Simulation summary

We ran DFT-r2SCAN on Y2MnFe2 (space group Pmmn) and found that its NN Mn–Fe separation is 2.49 Å and its NN Y–Fe separation is 3.00 Å.

We ran r2SCAN+rVV10 on Sr2RhBiN (space group P4/mmm) and found that its main component Vzz of the EFG tensor at Sr is -3.85 ×10²¹ V/m², its electric field gradient asymmetry η at the strontium nucleus is 0.74, its unsigned quadrupole coupling constant (QCC) of Sr is 28.4 MHz, its highest-frequency Sr NQR line is 4.52 MHz, its main component Vzz of the EFG tensor at Rh is -15.8 ×10²¹ V/m² and its electric field gradient asymmetry η at the rhodium nucleus is 0.00.

When Ca6CuAg5 (space group Cmmm) is calculated with DFT-r2SCAN, the number of 3d electrons per copper atom in filled states is 9.9, the mean energy of the filled copper 3d states measured from the Fermi level is -2.73 eV, the number of 4d electrons per silver atom in filled states is 9.9 and the mean energy of the filled silver 4d states measured from the Fermi level is -5.07 eV.

When MoRh4Pt7 (space group P-1) is calculated with DFT-r2SCAN, the mean Bader basin volume V_Bader of Mo is 12.0 Å^3, the mean Bader basin volume V_Bader of Rh is 13.7 Å^3 and the mean Bader basin volume V_Bader of Pt is 15.7 Å^3.

We ran r2SCAN+rVV10 on C18H28CoN14O2S2 (space group P-1) and found that its total magnetic moment per atom is 0.05 μB/atom.

We ran DFT-r2SCAN on TmCoIn5 (space group P4/mmm) and found that its interband contribution to ε2 at 3 eV is 18 and its interband contribution to ε2 at 5 eV is 6.9.

When CsPaIrO6 (space group Imma) is calculated with DFT-r2SCAN, the NN Ir–O separation is 1.89 Å, the NN Pa–O separation is 2.15 Å and the NN Cs–O separation is 3.37 Å.

When Zr4TiCo (space group P4/mcc) is calculated with DFT-r2SCAN, the absorption cross section per particle volume (C_abs/V) for a small sphere immersed in water, 400 to 700 nm is 14 μm²/μm³ and the absorption cross section per particle volume (C_abs/V) for a small sphere immersed in water, 700 to 1350 nm is 3.9 μm²/μm³.

We ran r2SCAN+U on TiW3(PO4)6 (space group P1) and found that its number of 3d electrons per titanium atom in filled states is 1.9, its titanium 3d band centre (filled states only, valence band top at zero) is -5.72 eV, its number of 5d electrons per tungsten atom in filled states is 3.3, its tungsten 5d band centre (filled states only, valence band top at zero) is -5.19 eV, its number of 3p electrons per phosphorus atom in filled states is 1.0 and its phosphorus 3p band centre (filled states only, valence band top at zero) is -7.12 eV.

When LiMn2TiO6 (space group P1) is calculated with r2SCAN+U, the electron effective mass me* at 5° from a is 0.84 m_e, the electron effective mass at 4° from the c axis is 1.2 m_e and the effective electron mass at 5° to the b* axis is 12 m_e.

We ran DFT-r2SCAN on Hg3HfSe2F6 (space group P-3m1) and found that its NN Hf–F separation is 2.01 Å and its NN Hg–Se separation is 2.50 Å.

When Co2NbS3 (space group P21/m) is calculated with r2SCAN+rVV10, the total magnetic moment per atom is 0.00 μB/atom.